| compound | space group | case | theory | remark | result |
|---|---|---|---|---|---|
| Na2InGaSe4 | I-4 | - | DFT (PBEsol) | - | V/N 28.0 Å³/atom |
| YMnC2 | No. 63 | up-down-up-down spin configuration | HSEsol | doubtful: it includes the strain energy of another functional's geometry | relative total energy (ferromagnetic start = 0) 150.0 meV per Mn atom |